[r²SCAN] orthorhombic Gd₂Cr₃O₁₂ (Pba2): energy of formation = -2.46 eV/atom
[r²SCAN] CsNaSbClF6 (Cmc21): bulk modulus = 27 GPa
[HSE] rhombohedral calcium uranate: theoretical least direct gap = 4.13 eV
[DFT-LDA] hexagonal CoIr₂ (P6₃/mmc): net moment = 0.00 μB/atom